Simulation summary

Calculations on InAuZrTe₃ (Cmcm) with r2SCAN meta-GGA yield an E_f of -0.58 eV atom⁻¹. Calculations on a neutral palladium vacancy (VPd) in Co₂PdNi₅ (Pbam) (32-atom cell) with DFT (PBEsol) yield a mean radial shift ⟨Δr⟩ of the defect's first neighbours (negative if inward) of -0.071 Å and a maximum atomic displacement in the host lattice of 0.098 Å. Calculations on the (100) AgIBr₂ surface (C2/m) (3.7 Å film) with r2SCAN meta-GGA yield a surface energy of 0.11 J/m2. Calculations on the (100) surface of Sr2SbBr (I41/amd) (9.7 Å film) with DFT (PBEsol) yield an electron affinity (EA) of 2.42 eV. Calculations on a neutral silver-on-hafnium antisite defect (AgHf) (site 1 of 2) in Hf₃Pd₁₂Ag (P4/mmm) (32-atom cell, from the pure elements) with PET-OMAD-S (machine-learned potential) yield a formation enthalpy of 3.49 eV. Calculations on indium-site manganese (MnIn) in wurtzite InN (P6₃mc) (4.17% Mn) with PBEsol+DMFT yield a largest local d moment surviving at long times in the paramagnet of 3.780 μB and a largest instantaneous d-shell magnetic moment of 3.913 μB. With r2SCAN meta-GGA, we obtain for carbon-site silicon (SiC) (site 2 of 2) in TiMoC₂ (R3m) (7.14% Si) an a of 3.053 Å, a cell parameter along the c axis of 15.88 Å, an average bond length at the dopant site (6 nearest neighbors) of 2.318 Å and a ΔV_atom/V_atom of 4.056 %. Calculations on magnesium-site calcium (CaMg) (site 1 of 2) in MgBiO₃ (R3) (1 in 8) with r2SCAN meta-GGA yield an a of 5.589 Å, a cell parameter along the c axis of 14.19 Å, an average bond length at the dopant site (6 nearest neighbors) of 2.359 Å and a ΔV_atom/V_atom of 1.516 %. Calculations on the (010) surface of Sc2SbBi (Pbcm) (3.6 Å film) with r2SCAN meta-GGA yield a mean nearest-neighbour distance of 2.898 Å, a film thickness (nucleus to nucleus) of 2.130 Å and a shortest nearest-neighbor distance of 2.880 Å. Calculations on the (010) Sc₆ZnSe₅ surface (C2/m) (11.4 Å film) with HSE06 hybrid DFT (remark: doubtful: it includes the strain energy of another functional's geometry) yield a surface energy of 0.87 J/m2. With HSE12s, we obtain for the (100) Ir₈Pt surface (I4/mmm) (16.3 Å film) a calculated band gap Eg of 0.00 eV. With r2SCAN meta-GGA, we obtain for Ca₂CdO₃ (Immm) a volume per atom of 13.5 Å3/atom. With DFT (PBEsol), we obtain for germanium-site aluminum (AlGe) in BaZrGeO₅ (C2/c) (1 in 4) a net spin magnetisation per cell of 1 μB and a highest spin magnetic moment among all atomic sites of 0.372 μB. With DFT (PBEsol), we obtain for Mg₂CuAl (P4mm) a lowest optical-branch frequency at the BZ center (negative for an imaginary mode) of 127.6 cm^-1. Calculations on Nb₃Mo₂ (I4/mmm) with r2SCAN meta-GGA yield an electronic DOS in a window of about ±0.4 eV centered on the Fermi energy of 0.803 states/eV per atom. Calculations on SrPd₂Bi (R3̄m) with r2SCAN meta-GGA yield an a of 4.743 Å and a cell parameter along the c axis of 15.38 Å.